Computed values

## monoclinic hafnium oxide, lutetium-lanthanum pair (Lu_Hf–La_Hf), charge -1, spin 1/2, about C1 symmetry, nucleus: Hf with 7 O at 2.01 to 2.32 Å, 2.07 Å from the atom with the most spin
HSE06 results
remark: this charge is never the stable one; the isotropic part lacks core polarization
¹⁷⁷Hf isotropic hyperfine parameter a_iso: -25.0 MHz
axial part (A∥ − A_iso)/2 of the ¹⁷⁷Hf hyperfine tensor: -1.02 MHz